DFT results

With DFT (LDA), we obtain for L12 Fe3Pd (remark: doubtful) a mean carrier speed at the Fermi energy of 2.738 10⁵ m/s. Calculations on ilmenite-type LiAsO3 (space group R-3) with optB86b-vdW (remark: doubtful) yield a harmonic mean of the directional hole effective masses of 3.096 m0. With DFT (PBEsol), we obtain for Mn2As (space group P4/nmm) (uniaxially strained by -1.2% along [110]) a calculated E_gap of 0.0 eV. With optB86b-vdW, we obtain for AlGaAu (space group F-43m) a mean atomic volume of 19 A^3/atom.